Q: What does r2SCAN meta-GGA give for Rb2V3O6F5 [Amm2, orthorhombic]?
A: The calculated bandgap is 1.91 eV.

Task: estimate the HSE06 hybrid DFT result for BaGeP2 [I-42d].
Answer: calculated bandgap 1.16 eV

Task: estimate the HSE06 hybrid DFT result for CaPdF4 [I4/mcm, tetragonal].
Answer: calculated bandgap 3.43 eV

Task: estimate the HSE06 hybrid DFT result for KSm(CO3)2 [R-3] (remark: 4f levels left out).
Answer: calculated bandgap 6.26 eV

Q: What does HSE06 hybrid DFT give for HgCdGeTe4 [I-4]?
A: The calculated bandgap is 1.14 eV.

Q: What does r2SCAN+rVV10 give for TeO2 [Fdd2, orthorhombic]?
A: The calculated bandgap is 3.51 eV.
Experiment gives TeO2 (amorphous) an optical gap of 3.37 eV.

Q: What does HSE06 hybrid DFT give for Cs2Rb2MoO5 [C2]?
A: The calculated bandgap is 4.23 eV.

Q: What does r2SCAN meta-GGA give for Ta3Ru4Ir2B6 [P1, triclinic]?
A: The calculated bandgap is 0.00 eV.

Q: What does r2SCAN meta-GGA give for BaAu3Ga [P4/nmm, tetragonal]?
A: The calculated bandgap is 0.00 eV.

Q: What does HSE06 hybrid DFT give for LaBiTe [P4/nmm, tetragonal]?
A: The calculated bandgap is 0.00 eV.

Q: What does r2SCAN meta-GGA give for Os2Ir7C [P-6m2]?
A: The calculated bandgap is 0.00 eV.

Q: What does r2SCAN meta-GGA give for ScSbTe [P4/nmm, tetragonal]?
A: The calculated bandgap is 0.00 eV.

Q: What does G0W0 with spin-orbit coupling give for Tl2PbHfSe4 [C2/c, monoclinic]?
A: The calculated bandgap is 1.06 eV.

Task: estimate the r2SCAN meta-GGA result for Th3In2 [P4/mbm, tetragonal].
Answer: calculated bandgap 0.00 eV

Task: estimate the HSE06 hybrid DFT result for Hg3SiF6 [C2/m, monoclinic].
Answer: calculated bandgap 2.79 eV

Q: What does DFT (PBEsol) give for La2Pt [Pnma, orthorhombic]?
A: The calculated bandgap is 0.00 eV.

Q: What does r2SCAN meta-GGA give for Mg3Ag12Hg3Ga2 [R32]?
A: The calculated bandgap is 0.00 eV.

Task: estimate the HSE06 hybrid DFT result for beta-Ga2O3 [C2/m].
Answer: calculated bandgap 4.24 eV
As measured, it has a band gap of 4.8 eV (β, 298 K).